First-principles data

Task: estimate the DFT (PBEsol) result for LiLuPtGe in F-43m (on the lattice of LiLuNiGe).
Answer: mean distance to the nearest neighbour 2.657 Å and mean distance from the Pt site to its 8 nearest neighbours 2.657 Å

Task: estimate the DFT (PBEsol) result for LiFeSn2O6 (lithium iron tin oxide) in R3, rhombohedral (magnetic ordering: UUD).
Answer: mean distance to the nearest neighbour 1.980 Å